{"compound": "SrC2-II", "space_group": "C2/c", "method": "r²SCAN", "ν of the strongest IR band [cm⁻¹]": 210, "infrared intensity IIR of the strongest IR-active phonon [km/mol]": 280, "summed IR intensity ΣI_IR [km/mol]": 832, "largest ωLO among the polar modes [cm⁻¹]": 355}
{"compound": "Sn3S4", "space_group": "C2/m", "method": "r²SCAN+rVV10 and r²SCAN", "ν of the strongest IR band [cm⁻¹]": 206, "infrared intensity IIR of the strongest IR-active phonon [km/mol]": 1560, "summed IR intensity ΣI_IR [km/mol]": 4951, "largest ωLO among the polar modes [cm⁻¹]": 330}
{"compound": "ZnP2", "space_group": "Pna21", "method": "r²SCAN", "ν of the strongest IR band [cm⁻¹]": 241, "infrared intensity IIR of the strongest IR-active phonon [km/mol]": 52.6, "summed IR intensity ΣI_IR [km/mol]": 223, "largest ωLO among the polar modes [cm⁻¹]": 474}
{"compound": "ZnInAlSe4", "space_group": "I-4", "method": "r²SCAN+rVV10 and r²SCAN", "ν of the strongest IR band [cm⁻¹]": 367, "infrared intensity IIR of the strongest IR-active phonon [km/mol]": 510, "summed IR intensity ΣI_IR [km/mol]": 1633, "largest ωLO among the polar modes [cm⁻¹]": 384}
{"compound": "Rb4Fe2S5", "space_group": "P-1", "method": "r²SCAN+rVV10 and HSE06", "ν of the strongest IR band [cm⁻¹]": 343, "infrared intensity IIR of the strongest IR-active phonon [km/mol]": 345, "summed IR intensity ΣI_IR [km/mol]": 2016, "largest ωLO among the polar modes [cm⁻¹]": 397}
{"compound": "K2AuBi", "space_group": "Cmcm", "method": "r²SCAN+rVV10 and r²SCAN", "ν of the strongest IR band [cm⁻¹]": 82, "infrared intensity IIR of the strongest IR-active phonon [km/mol]": 65.9, "summed IR intensity ΣI_IR [km/mol]": 288, "largest ωLO among the polar modes [cm⁻¹]": 160}
{"compound": "Tm(OH)2Cl", "space_group": "P2_1/m", "method": "r²SCAN+rVV10 and r²SCAN", "ν of the strongest IR band [cm⁻¹]": 3687, "infrared intensity IIR of the strongest IR-active phonon [km/mol]": 867, "summed IR intensity ΣI_IR [km/mol]": 3062, "largest ωLO among the polar modes [cm⁻¹]": 3714}
{"compound": "Ba2GaSbO6", "space_group": "Fm-3m", "method": "r²SCAN", "ν of the strongest IR band [cm⁻¹]": 223, "infrared intensity IIR of the strongest IR-active phonon [km/mol]": 3455, "summed IR intensity ΣI_IR [km/mol]": 8374, "largest ωLO among the polar modes [cm⁻¹]": 671}
{"compound": "triclinic Mg2V2O7", "method": "r²SCAN", "ν of the strongest IR band [cm⁻¹]": 680, "infrared intensity IIR of the strongest IR-active phonon [km/mol]": 2199, "summed IR intensity ΣI_IR [km/mol]": 10516, "largest ωLO among the polar modes [cm⁻¹]": 1052}
{"compound": "Lu2WO6", "space_group": "P212121", "method": "r²SCAN", "ν of the strongest IR band [cm⁻¹]": 440, "infrared intensity IIR of the strongest IR-active phonon [km/mol]": 967, "summed IR intensity ΣI_IR [km/mol]": 9348, "largest ωLO among the polar modes [cm⁻¹]": 853}
{"compound": "Sr3Mg2Cu2Sb4", "space_group": "P-3m1", "method": "r²SCAN+rVV10 and r²SCAN", "ν of the strongest IR band [cm⁻¹]": 242, "infrared intensity IIR of the strongest IR-active phonon [km/mol]": 709, "summed IR intensity ΣI_IR [km/mol]": 2130, "largest ωLO among the polar modes [cm⁻¹]": 267}
{"compound": "Ca2Bi2O2Se3", "space_group": "C2/m", "method": "r²SCAN", "ν of the strongest IR band [cm⁻¹]": 485, "infrared intensity IIR of the strongest IR-active phonon [km/mol]": 1612, "summed IR intensity ΣI_IR [km/mol]": 6212, "largest ωLO among the polar modes [cm⁻¹]": 559}